Simulation summary

At the DFT-r2SCAN level, La3O12Ti4 in R32 shows a volume of 12 Å³ per atom.